DFT (PBEsol) run on Sr2ZrHfO6 [P4/mmm] finished: calculated bandgap = 3.42 eV
DFT (PBE) run on hexagonal Nd₉Mo₄Fe [P6₃/mmc, no. 194] finished: heat of formation = 0.26 eV atom⁻¹
DFT (PBEsol) run on orthorhombic InGa₂Al₂Sb₅ [Imm2, no. 44], under biaxial strain of -2% in the (100) plane finished: elastic strain energy = 8.041 meV atom⁻¹, avg. in-plane stress (+ = tension) = -2.130 GPa
PBE+U run on hexagonal Gd₂Ni₁₂P₇ [P-6, no. 174] finished: average volume per atom = 12.5 A^3/atom
MACE-MPA-0 (machine-learned potential) run on monoclinic Hf₂Ti₂VN₅ [C2/m, no. 12], under biaxial strain of +1% in the (001) plane finished: elastic strain energy = 3.002 meV atom⁻¹, avg. in-plane stress (+ = tension) = 4.542 GPa
DFT (r2SCAN) run on tetragonal KLaSn₂O₆ [P4/mmm, no. 123], under biaxial strain of +1% in the (001) plane finished: elastic strain energy = 2.457 meV atom⁻¹, avg. in-plane stress (+ = tension) = 3.202 GPa
DFT (r2SCAN) run on greenockite (CdS) finished: calculated bandgap = 1.41 eV; vs measured: band gap 2.42 eV (bulk)
MEAM (force field) run on rhombohedral Ti₄C₃ [R3m, no. 160], under uniaxial strain of +1% in the [0001] direction (remark: doubtful: it relaxed to a cell whose proportions differ from the given one's by over 8%) finished: average volume per atom = 12.1 A^3/atom